Calculations on polar orthorhombic (Pca21) HfO₂ with Y on 6.25% of the cation sites and Ta on 6.25% of the cation sites (stress-free, one Hf₂₈Y₂Ta₂O₆₄ SQS, monodomain, 1 = long axis, 3 = polarization direction with fluorite as the nonpolar reference) with DFT (LDA) (remark: not checked against measurements) yield a stiffness matrix element C11 of 419 GPa, a stiffness matrix element C22 of 411 GPa, a stiffness matrix element C33 of 392 GPa, a stiffness matrix element C23 of 139 GPa, a stiffness matrix element C13 of 134 GPa and a stiffness matrix element C12 of 170 GPa.
With RPBE-D3//r2SCAN+rVV10, we obtain for W(NtBu)2(NMe2)2 adsorbed on chlorinated monoclinic HfO2(-111), with 2.3 terminal Cl and 6.9 bridging Cl per nm² (coverage 0.57 × 10¹⁴ cm⁻², molecular state) (remark: not checked against measurements) an adsorption energy, defined as E(adsorbate/surface) − E(surface) − E(free adsorbate) of -0.84 eV.
Calculations on the aqueous-phase reaction C₂H₄O₂ = C₂H₃O₂⁻ + H⁺ (ligand, in any protonation state: acetate) with PBE0-D3(BJ)/SMD//B3LYP-D4 with no outer waters and a literature proton hydration energy (remark: the same calculation in ωB97M-V/SMD missed its lab check; the method's mean absolute error on like measurements is 3.8 log units) yield a pK_a at 25 °C of 8.9.
Calculations on the reaction AcOH → OAc* + H* (by O-H scission; AcOH = acetic acid) on clean (110) surface of tungsten (lateral cell area 1.13 nm², under 10 Pa of gas) with transition-state theory on optB88-vdW//r2SCAN+rVV10 (remark: r2SCAN+rVV10 missed its lab check on sticking probabilities; with estimated vibrations) yield a log10 kr (reverse reaction, kr in s⁻¹) at 250 °C of -2.0 and a log10 of the reactive uptake coefficient at 250 °C of 0.0.
With ωB97M-V/SMD//B3LYP-D4, we obtain for the rupture of the Si(OH)-Si backbond by OH⁻ in an aqueous medium at a dimer of Si(100) modeled as a Si9 cage with H termination (explicit solvation by 3 further H2O, 1 mol dm⁻³ etchant, by an associative mechanism) (remark: this method missed its lab check) a gas-phase electronic contribution to ΔG‡ at 25 °C of 34.4 kJ/mol, a continuum solvation component of the Gibbs free energy barrier at 25 °C of 11.2 kJ/mol, a contribution of the zero-point energy change to the free energy of activation at 25 °C of -1.6 kJ/mol, a thermal contribution to the activation enthalpy (excluding zero-point energy) at 25 °C of -3.7 kJ/mol and a −TΔS contribution to ΔG‡ at 25 °C of 11.4 kJ/mol.
Calculations on interstitial Li in bixbyite In2O3 (Ia-3) (charge +1, no free-carrier scattering, 1e20 defects/cm³) with r2SCAN + T-matrix and Boltzmann transport (remark: this method missed its lab check on dopants that give free carriers; the defect's scattering is probably a little low) yield a mode-averaged phonon-defect scattering rate at ν = 0.5 THz of 0.0095 ns⁻¹, a mode-averaged phonon-defect scattering rate at ν = 1 THz of 0.16 ns⁻¹, a mode-averaged phonon-defect scattering rate at ν = 1.5 THz of 0.94 ns⁻¹, a mode-averaged phonon-defect scattering rate at ν = 2 THz of 3.6 ns⁻¹, a mode-averaged phonon-defect scattering rate at ν = 3 THz of 45 ns⁻¹ and a mode-averaged phonon-defect scattering rate at ν = 4 THz of 54 ns⁻¹.
Calculations on the product complex of the gas-phase ligand exchange CrO2Cl2 + Zn(C2H5)2 → CrO2(C2H5)Cl + Zn(C2H5)Cl (singlet) with PBE0-D3(BJ)//ωB97X-D3(BJ) (remark: not checked against measurements) yield a H_rel (298 K, separated reactants as zero) of -135.3 kJ/mol.
Calculations on N_Si in free-standing monolayer WSi₂N₄ with rev-vdW-DF2 (remark: a further charge may be stable) yield a stable charge state at midgap Fermi level of -1 e.
Calculations on gaseous ClF (name: chlorine monofluoride) with ωB97M-V//ωB97X-D3(BJ) yield a Cl 3p weight in the hole orbital created by vertical ionization of 79 %, a F 2p weight in the hole orbital created by vertical ionization of 20 % and a root-mean-square radius of the orbital emptied on vertical ionisation of 1.2 Å.
Calculations on a Ga atom (bonded to 4 O; to 5 O without the defect; 3.98 Å from the defect) at an O vacancy holding two H (charge 0; as two H on metals; the missing O was bonded to 3 In and 1 Zn; nearest metals In at 1.8 Å, Zn at 2.0 Å, In at 2.2 Å, In at 2.6 Å and Ga at 3.5 Å) in amorphous InGaZnO4 with LAK on r2SCAN geometries (remark: such values missed their lab check; a learned potential made the glass; includes a lasting rearrangement of the glass; the sign means little, as η is near 1) yield a ⁷¹Ga quadrupole coupling C_Q (eQV_zz/h) of -19.6 MHz.
With ωB97X-D3(BJ), we obtain for gaseous TiMeF⁻ (doublet, anion of: fluoro(methyl)titanium) a zero-point energy EZP of 0.932 eV, a lowest harmonic frequency of 93 cm^-1 and a maximum harmonic wavenumber ν̃_max of 3083 cm^-1.
With rev-vdW-DF2, we obtain for CHCC on Al-terminated θ-CuAl₂(001) (remark: the surface itself rearranges) a shortest C–Al bond length between adsorbate and surface of 2.02 Å, a longest carbon-carbon bond length in the adsorbate of 1.37 Å and an intra-adsorbate C–H bond length of 1.10 Å.
Calculations on a C atom (bonded to 3 H and Si; one of 3 alike) of intact adsorbed SiMe3(NEt2) on bare Ru(0001) (coverage 0.99 per nm²) with r2SCAN on r2SCAN+rVV10 geometries yield a Q_Bader of C (ground state) of -0.73 e and a range of initial-state C 1s core-level shifts among like atoms (max − min) of 0.16 eV.
With r2SCAN+rVV10, we obtain for a free-standing (101) slab of polar orthorhombic (Pca21) Hf₀.₅Zr₀.₅O₂ with 8 cation layers (polar axis c, Hf and Zr in alternate planes, at -1.5% biaxial strain, bare, faces named by its polarization as cut) (remark: not checked against measurements; the film left that phase as it relaxed, and what it became depends on the search) a mean nearest-neighbor cation–anion distance in cation layer 7 from the polarization's positive face of 2.089 Å and a mean nearest-neighbor cation–anion distance in cation layer 8 from the polarization's positive face of 2.071 Å.
Calculations on iron at an interstitial site (Feᵢ) in InAl₇N₈ (indium aluminum nitride) (Cm, #8) (alloy with an ordered atomic arrangement) with DFT-HSE06 yield a nearest-neighbour distance dNN of Fe (neighbour: N), charge +3 of 1.93 Å, a nearest-neighbour distance dNN of Fe (neighbour: N), charge +2 of 2.00 Å, a nearest-neighbour distance dNN of Fe (neighbour: N), charge +1 of 2.06 Å and a nearest-neighbour distance dNN of Fe (neighbour: N), charge 0 of 1.85 Å.
Calculations on diffusion of interstitial chromium in low quartz (SiO₂) (path: the lowest for long-range travel along one line, charge +2) with DFT-r2SCAN (remark: the supercell may bias an open shell's anisotropy; not checked against measurements) yield a migration barrier at a hydrostatic volumetric strain of -1.5% of 0.429 eV, a migration barrier at a hydrostatic volumetric strain of +1.5% of 0.401 eV, a migration energy at -2% biaxial strain in the (001) plane of 0.456 eV, a migration energy at +2% biaxial strain in the (001) plane of 0.368 eV, a migration energy at -1% strain under uniaxial stress along [100], most favorable orientation of 0.455 eV and a migration energy at +1% strain under uniaxial stress along [100], most favorable orientation of 0.415 eV.
Calculations on polar orthorhombic (Pca21) ZrO₂ with Y on 3.12% of the cation sites and Ta on 3.12% of the cation sites (zero external stress, random alloy modelled by one Zr₃₀YTaO₆₄ SQS) with r2SCAN+rVV10 (remark: not checked against measurements) yield an arithmetic mean of the Voigt and Reuss bulk moduli of 208 GPa and a VRH shear modulus of 108 GPa.
With DFT (LDA), we obtain for wurtzite GaN co-doped with Ca (25% of cation sites) and Ge (25% of cation sites) (zero external stress, random alloy modelled by one Ga₂₄Ca₁₂Ge₁₂N₄₈ SQS) (remark: the same calculation in r2SCAN+rVV10 missed its lab check) a high-frequency relative permittivity ε∞ perpendicular to c of 6.10 and an ε∞ (E ∥ c) of 6.16.
Calculations on a single Mo adatom on Ti(0001) with DFT-PBEsol (remark: the program warned about an electronic state; functionals disagree on its spin) yield an energy change upon incorporation by exchange with a surface atom of -1.036 eV.
Calculations on an O atom (bonded to 2 In and 1 Ga; 1.89 Å from the defect) at interstitial H (charge +1; as a hydroxyl; nearest metals Ga at 2.4 Å, In at 2.6 Å, Zn at 2.6 Å, Ga at 2.8 Å and In at 3.1 Å) in amorphous In-Ga-Zn oxide (In:Ga:Zn = 3:2:1) with LAK on r2SCAN geometries (remark: such values missed their lab check; a learned potential made the glass) yield a NQCC C_Q for ¹⁷O of 3.68 MHz.
Calculations on InAs (space group F-43m) doped with 2.8×10²⁰ cm⁻³ Bi occupying 1.56% of the As sublattice (periodic dopant array, charge state q = 0, cell fixed to the undoped r2SCAN+rVV10 lattice, no SOC) with DFT-r2SCAN (remark: not checked against measurements) yield a theoretical forbidden energy gap of the dopant-free host of 0.128 eV and a theoretical gap between occupied and unoccupied bands of the doped supercell at the sampled k-points of 0.101 eV.
With LAK on r2SCAN geometries, we obtain for a Ga atom (neighbours O at 1.82, 1.83, 1.91 and 2.21 Å; nearest metal Zn at 3.02 Å; 1.85 Å from the defect) at an O vacancy (charge +1; the missing O was bonded to 1 Ga and 2 Zn; nearest metals Zn at 1.8 Å, Ga at 1.8 Å, Ga at 2.8 Å, Zn at 2.9 Å and Zn at 3.4 Å) in amorphous In-Ga-Zn oxide (In:Ga:Zn = 1:3:6) (remark: a learned potential made the glass; it may ionize in a larger cell; this form is never the stable one in HSE06) a s contribution to the local spin moment in the PAW sphere of 0.042 electrons, a np↑ − np↓ within the atomic PAW sphere of 0.048 electrons and a d spin density integrated over the atom's PAW sphere of 0.007 electrons.
With PBE0-D3(BJ), we obtain for the gas-phase reaction SiMe3(OMe) + H2O → SiMe2(OH)(OMe) + CH4 an imaginary frequency of the transition state (absolute value) of 860 cm^-1, an O-H distance of the breaking bond at the TS of 1.083 Å, a Si-C distance of the breaking bond at the TS of 2.235 Å, a length of the incipient C-H bond at the first-order saddle point of 1.533 Å and a length of the incipient Si-O bond at the first-order saddle point of 1.913 Å.
With r2SCAN+rVV10, we obtain for wurtzite ZnO with Mg on 50% of the cation sites ((0001) film at 0% biaxial strain, one quasi-random Zn24Mg24O48 cell) a cell volume divided by the number of cation sites of 23.44 Å3, a ratio of the c to the a lattice parameter of 1.581, an average internal structural parameter u of 0.3854 and an average biaxial film stress σf (compressive negative) of 0.0 GPa.
Calculations on the reaction Si-H + NH3 → Si-NH2 + H2 of one molecule with one Si-H bond in a-SiCN:H with 39 at.% H (modeled as Si₃₆N₂₂C₂₈H₅₄) (at one 1.47 Å bond picked as typical, with the attacked Si bonded to 1 H and 3 N, and the leaving H to 1 Si, before the molecule comes) with r2SCAN+rVV10 (remark: the glass is a bond-switching model) yield a partial charge of the attacked silicon from Bader analysis of 2.98 e and a Bader charge q(H) of the leaving atom of -0.66 e.
With r2SCAN+rVV10 on rescaled r2SCAN geometries, we obtain for Cl bound to the Pt vacancy in Pt-Al compound PtAl₂ (Fm3̄m, #225) (Cl coordinated by 8 Al, vacancy formation energy included, Cl referenced to Cl₂ gas and removed Pt to elemental Pt) (remark: not checked against measurements) a solution energy without ZPE correction of 1.95 eV and a zero-point-corrected dissolution energy (zero-point term from r²SCAN) of 1.95 eV.
With r2SCAN+rVV10, we obtain for tetrakis(dimethylamido)hafnium adsorbed on a full inhibitor layer of butylamine (bound by BuNH2 → C4H10N* + ½ H2; 6.1 per nm²) on bare Cu(111) (1.48 nm² cell) (remark: not checked against measurements) a molecular E_ads, negative for exothermic adsorption of -0.48 eV.
Calculations on interstitial H in non-crystalline Ga-Zn oxide of metal ratio Ga:Zn = 2:1 (Δμ = 0 relative to ½H₂, EF = CBM, sample 6 with 168 atoms) with DFT-HSE06 (remark: a learned potential made the glass; not checked against measurements) yield an E_f at the most stable site (q = +1) of -0.23 eV and a ΔEf(q = -1) at the lowest-energy site, with q = -1 limited to the hydride of 0.45 eV.
Calculations on the NHNH adsorbate on Mo(321) with rev-vdW-DF2 (remark: this method missed its lab check) yield an energy of adsorption (negative = exothermic) of -3.59 eV and a reaction energy of formation from gaseous NH₃ and gaseous H₂ of -0.34 eV.
With HSE06-D3(BJ)//r2SCAN+rVV10, we obtain for the reaction TiCl2* + F* + SiCl4(g) → TiCl3* + SiFCl3(g) at a top Ti atom (originally bonded to 4 O and 2 F) on fluorinated anatase TiO2(101), with 10.3 F per nm² (1.16 nm² cell) (remark: not checked against measurements; a state may be metastable) an energy change on ligand uptake of 1.10 eV.
With RPBE//rev-vdW-DF2, we obtain for the reaction SiH(CH3)3* → SiH(CH3)2* + CH3* on Ni(111) (remark: not checked against measurements) a reaction energy at infinite separation of the adsorbed species of -0.37 eV.
Calculations on gaseous Hf(MeCp)(NMe2)2 (name: bis(dimethylamido)(methylcyclopentadienyl)hafnium) with r2SCAN-D4//ωB97X-D3(BJ) (remark: not checked against measurements) yield a vertical ionization energy of 5.48 eV and an adiabatic ionization potential of 5.20 eV.